- YRu2 in P63/mmc, (10-11) surface: DFT (r2SCAN) work function 3.20 eV
- TlPO3 in P-42_1c, (101) slab: DFT (r2SCAN) surface energy 0.20 J/m²
- olivine Mg2SiO4: DFT (r2SCAN) density 3.25 g/cm³, energy above competing phases -27 meV/atom, cohesive energy 5.85 eV/atom; vs measured: density = 3.22 g/cm³ (forsterite, theoretical density)
- K2HgAs6O15 in P3: r2SCAN+rVV10 formation energy -1.37 eV per atom
- MgRuSi in P4/nmm: DFT-LDA density 5.28 g/cm³, energy above competing phases 22 meV/atom, states at Fermi level 0.40 per eV per atom
- Li7AlNb2O10 in P2/c, (151) slab: DFT (r2SCAN) surface energy 1.04 J/m²
- CuGeAsTe in C2/m: DFT (r2SCAN) volume 24.5 Å³ per atom
- CaSn2Te3 in Cmmm: DFT (r2SCAN) volume 33.1 Å³ per atom